Simulation summary

Task: estimate the PBEsol on r2SCAN geometries result for the (111) ISF in cubic ZnS in F-43m, no. 216 (3% out-of-plane compression, with work against the resulting constant stress counted in the energy).
Answer: step in an electron's potential energy across the fault (going towards the cation face) 0.025 eV

Task: estimate the LDA on r2SCAN geometries result for the coherent twin interface on the (111) plane in cubic BAs in F-43m, no. 216 (rotation twin, +3% strain along the plane normal (tension positive), mechanical work at that constant stress taken into account).
Answer: step in an electron's potential energy across the fault (going towards the cation face) -0.015 eV

Task: estimate the HSE06 on r2SCAN geometries result for the I1 stacking fault on (0001) in GaN in P63mc.
Answer: step in an electron's potential energy across the fault (going towards the cation face) -0.100 eV

Task: estimate the HSE06 on r2SCAN geometries result for the extrinsic SF on (111) in cubic AlP in F-43m, no. 216.
Answer: step in an electron's potential energy across the fault (going towards the cation face) 0.072 eV

Q: What does HSE06 on r2SCAN geometries give for the twin lamella three spacings thick on (111) in AlN in F-43m (both faces together)?
A: The step in an electron's potential energy across the fault (going towards the cation face) is 0.496 eV.